With DFT-r2SCAN, we obtain for a Ga atom (bonded to 5 O; 3.92 Å from the defect) at an O vacancy (charge +2; the missing O was bonded to 1 In and 2 Ga; nearest metals Ga at 2.1 Å, Ga at 2.4 Å, In at 2.5 Å, Ga at 3.6 Å and Ga at 3.6 Å) in indium gallium oxide (amorphous, 1 In per 5 Ga) (remark: not checked against measurements; a learned potential made the glass; includes a lasting rearrangement of the glass; without the cell's charged background, about 0.2 eV higher per unit of positive charge; with the core hole its sign may differ) an initial-state Ga 1s binding-energy shift (relative to its element's mean in the defect-free film) of -0.30 eV and an initial-state Ga 1s binding-energy shift (relative to the same atom without the defect) of -0.32 eV. Calculations on a Ga atom (bonded to 4 O; to 5 O without the defect; 3.10 Å from the defect) at interstitial H (charge +1; as a hydroxyl; nearest metals Ga at 2.4 Å, Zn at 2.5 Å, Zn at 2.6 Å, Ga at 2.7 Å and Ga at 3.0 Å) in amorphous Ga-Zn oxide (Ga:Zn = 2:1) with DFT-r2SCAN (remark: not checked against measurements; a learned potential made the glass; includes a lasting rearrangement of the glass; without the cell's charged background, about 0.2 eV higher per unit of positive charge; with the core hole its sign may differ) yield an initial-state Ga 1s binding-energy shift (relative to its element's mean in the defect-free film) of 0.13 eV and an initial-state Ga 1s binding-energy shift (relative to the same atom without the defect) of 0.32 eV. Calculations on a Ga atom (bonded to 4 O; 3.26 Å from the defect) at interstitial H (charge +1; as a hydroxyl; nearest metals In at 2.7 Å, In at 2.8 Å, In at 3.0 Å, Ga at 3.2 Å and Ga at 3.3 Å) in amorphous InGaZnO4 of low density (5.53 g/cm³) with DFT-r2SCAN (remark: not checked against measurements; a learned potential made the glass; includes a lasting rearrangement of the glass; without the cell's charged background, about 0.2 eV higher per unit of positive charge; with the core hole its sign may differ) yield an initial-state Ga 1s binding-energy shift (relative to its element's mean in the defect-free film) of 0.20 eV and an initial-state Ga 1s binding-energy shift (relative to the same atom without the defect) of -0.11 eV. Calculations on a Ga atom (bonded to 4 O; 3.35 Å from the defect) at an O vacancy (charge +2; the missing O was bonded to 2 Ga and 1 Zn; nearest metals Ga at 1.8 Å, Zn at 2.5 Å, Ga at 2.6 Å, Ga at 2.7 Å and Ga at 3.4 Å) in amorphous Ga-Zn oxide (Ga:Zn = 1:1) with DFT-r2SCAN (remark: not checked against measurements; a learned potential made the glass; includes a lasting rearrangement of the glass; without the cell's charged background, about 0.2 eV higher per unit of positive charge; with the core hole its sign may differ) yield an initial-state Ga 1s binding-energy shift (relative to its element's mean in the defect-free film) of 0.48 eV and an initial-state Ga 1s binding-energy shift (relative to the same atom without the defect) of 0.30 eV. With DFT-r2SCAN, we obtain for a Ga atom (bonded to 4 O; to 5 O without the defect; 3.93 Å from the defect) at an O vacancy holding two H (charge +2; as one H on metal and a hydroxyl; the missing O was bonded to 2 In and 2 Ga; nearest metals Ga at 1.8 Å, Ga at 1.9 Å, In at 2.7 Å, In at 3.2 Å and Ga at 3.5 Å) in indium gallium oxide (amorphous, 2 In per 1 Ga) (remark: not checked against measurements; a learned potential made the glass; includes a lasting rearrangement of the glass; without the cell's charged background, about 0.2 eV higher per unit of positive charge; with the core hole its sign may differ) an initial-state Ga 1s binding-energy shift (relative to its element's mean in the defect-free film) of -0.25 eV and an initial-state Ga 1s binding-energy shift (relative to the same atom without the defect) of -0.07 eV. With DFT-r2SCAN, we obtain for a Ga atom (bonded to 4 O; 3.88 Å from the defect) at an O vacancy with one H 3.7 Å away (charge -1; as H on metal; the missing O was bonded to 1 In and 2 Ga; the metals nearest to the vacant site are In at 1.5 Å, In at 2.0 Å, In at 2.4 Å, In at 3.3 Å and Ga at 3.3 Å) in amorphous In-Ga oxide (In:Ga = 1:1) (remark: not checked against measurements; a learned potential made the glass; it may ionize in a larger cell; metals trap two of the electrons, and in HSE06 such forms are almost never as stable as charge +1; without the cell's charged background, about 0.2 eV higher per unit of positive charge; with the core hole its sign may differ) an initial-state Ga 1s binding-energy shift (relative to its element's mean in the defect-free film) of -0.35 eV and an initial-state Ga 1s binding-energy shift (relative to the same atom without the defect) of 0.04 eV. With DFT-r2SCAN, we obtain for a Ga atom (neighbours O at 1.87, 1.93, 1.97 and 1.99 Å; H at 1.63 Å; nearest metal Ga at 3.02 Å; 1.63 Å from the defect) at interstitial H (charge -1; as H on metal; nearest metals Ga at 1.6 Å, Ga at 1.8 Å, Ga at 2.8 Å, Ga at 2.9 Å and Ga at 3.0 Å) in a-Ga2O3 (remark: not checked against measurements; a learned potential made the glass; usually not the lowest form at this charge; without the cell's charged background, about 0.2 eV higher per unit of positive charge; with the core hole its sign may differ) an initial-state Ga 1s binding-energy shift (relative to its element's mean in the defect-free film) of -0.23 eV and an initial-state Ga 1s binding-energy shift (relative to the same atom without the defect) of -0.26 eV. Calculations on a Ga atom (bonded to 4 O; to 5 O without the defect; 2.22 Å from the defect) at an O vacancy (charge +2; the missing O was bonded to 1 In and 2 Ga; nearest metals In at 1.9 Å, Ga at 2.2 Å, Ga at 2.7 Å, Ga at 3.4 Å and Ga at 3.5 Å) in amorphous 3:2:1 indium-gallium-zinc oxide with DFT-r2SCAN (remark: not checked against measurements; a learned potential made the glass; includes a lasting rearrangement of the glass; without the cell's charged background, about 0.2 eV higher per unit of positive charge; with the core hole its sign may differ) yield an initial-state Ga 1s binding-energy shift (relative to its element's mean in the defect-free film) of 0.05 eV and an initial-state Ga 1s binding-energy shift (relative to the same atom without the defect) of 0.35 eV. Calculations on a Ga atom (bonded to 4 O; 3.66 Å from the defect) at an O vacancy holding one H (charge -1; as H on metal; the missing O was bonded to 1 Ga and 3 Zn; nearest metals Zn at 1.7 Å, Ga at 1.8 Å, Zn at 2.1 Å, Zn at 2.1 Å and Ga at 3.4 Å) in amorphous 1:3:6 indium-gallium-zinc oxide with DFT-r2SCAN (remark: not checked against measurements; a learned potential made the glass; it may ionize in a larger cell; metals trap two of the electrons, and in HSE06 such forms are almost never as stable as charge +1; without the cell's charged background, about 0.2 eV higher per unit of positive charge; with the core hole its sign may differ) yield an initial-state Ga 1s binding-energy shift (relative to its element's mean in the defect-free film) of 0.08 eV and an initial-state Ga 1s binding-energy shift (relative to the same atom without the defect) of -0.03 eV. With DFT-r2SCAN, we obtain for a Ga atom (bonded to 5 O; 3.68 Å from the defect) at an O vacancy (charge 0; the missing O was bonded to 2 Ga and 1 Zn; nearest metals Zn at 1.6 Å, Ga at 1.7 Å, Ga at 2.3 Å, Ga at 2.8 Å and Zn at 3.7 Å) in amorphous In-Ga-Zn oxide (In:Ga:Zn = 1:2:1) (remark: not checked against measurements; a learned potential made the glass; with the core hole its sign may differ) an initial-state Ga 1s binding-energy shift (relative to its element's mean in the defect-free film) of 0.16 eV and an initial-state Ga 1s binding-energy shift (relative to the same atom without the defect) of 0.14 eV. With DFT-r2SCAN, we obtain for a Ga atom (bonded to 4 O; 2.88 Å from the defect) at interstitial H (charge -1; as H on metal; nearest metals Ga at 1.6 Å, Ga at 1.8 Å, Ga at 2.9 Å, Ga at 3.1 Å and In at 3.2 Å) in indium gallium oxide (amorphous, 1 In per 2 Ga) (remark: not checked against measurements; a learned potential made the glass; usually not the lowest form at this charge; includes a lasting rearrangement of the glass; without the cell's charged background, about 0.2 eV higher per unit of positive charge; with the core hole its sign may differ) an initial-state Ga 1s binding-energy shift (relative to its element's mean in the defect-free film) of -0.48 eV and an initial-state Ga 1s binding-energy shift (relative to the same atom without the defect) of -0.35 eV. Calculations on a Ga atom (bonded to 4 O; 3.92 Å from the defect) at an O vacancy (charge 0; the missing O was bonded to 4 Zn; nearest metals Zn at 1.6 Å, Zn at 1.6 Å, Zn at 1.7 Å, Zn at 2.1 Å and Ga at 3.5 Å) in amorphous 5:1:6 indium-gallium-zinc oxide with DFT-r2SCAN (remark: not checked against measurements; a learned potential made the glass; with the core hole its sign may differ) yield an initial-state Ga 1s binding-energy shift (relative to its element's mean in the defect-free film) of 0.36 eV and an initial-state Ga 1s binding-energy shift (relative to the same atom without the defect) of -0.04 eV. Calculations on a Ga atom (bonded to 4 O; 2.28 Å from the defect) at interstitial H (charge +1; as a hydroxyl; nearest metals Ga at 2.3 Å, Zn at 2.4 Å, Ga at 2.4 Å, Ga at 2.6 Å and Zn at 2.7 Å) in gallium zinc oxide (amorphous, 1 Ga per 2 Zn) with DFT-r2SCAN (remark: not checked against measurements; a learned potential made the glass; without the cell's charged background, about 0.2 eV higher per unit of positive charge; with the core hole its sign may differ) yield an initial-state Ga 1s binding-energy shift (relative to its element's mean in the defect-free film) of 0.40 eV and an initial-state Ga 1s binding-energy shift (relative to the same atom without the defect) of 0.40 eV. Calculations on a Ga atom (bonded to 4 O; 3.06 Å from the defect) at interstitial H (charge +1; as a hydroxyl; nearest metals Ga at 2.4 Å, Ga at 2.5 Å, Ga at 2.9 Å, Ga at 3.1 Å and Zn at 3.3 Å) in gallium zinc oxide (amorphous, 5 Ga per 1 Zn) with DFT-r2SCAN (remark: not checked against measurements; a learned potential made the glass; without the cell's charged background, about 0.2 eV higher per unit of positive charge; with the core hole its sign may differ) yield an initial-state Ga 1s binding-energy shift (relative to its element's mean in the defect-free film) of -0.05 eV and an initial-state Ga 1s binding-energy shift (relative to the same atom without the defect) of -0.04 eV. Calculations on a Ga atom (bonded to 5 O; 3.40 Å from the defect) at interstitial H (charge +1; as a hydroxyl; nearest metals Zn at 2.2 Å, In at 2.4 Å, In at 2.6 Å, Ga at 2.6 Å and In at 2.9 Å) in amorphous 3:1:1 indium-gallium-zinc oxide with DFT-r2SCAN (remark: not checked against measurements; a learned potential made the glass; without the cell's charged background, about 0.2 eV higher per unit of positive charge; with the core hole its sign may differ) yield an initial-state Ga 1s binding-energy shift (relative to its element's mean in the defect-free film) of 0.18 eV and an initial-state Ga 1s binding-energy shift (relative to the same atom without the defect) of 0.09 eV. With DFT-r2SCAN, we obtain for a Ga atom (bonded to 4 O; 3.90 Å from the defect) at an O vacancy holding two H (charge 0; as two H on metals; the missing O was bonded to 2 In and 2 Ga; nearest metals Ga at 2.2 Å, In at 2.3 Å, In at 2.4 Å, Ga at 2.5 Å and In at 3.4 Å) in amorphous 2:3:1 indium-gallium-zinc oxide (remark: not checked against measurements; a learned potential made the glass; with the core hole its sign may differ) an initial-state Ga 1s binding-energy shift (relative to its element's mean in the defect-free film) of 0.34 eV and an initial-state Ga 1s binding-energy shift (relative to the same atom without the defect) of 0.03 eV.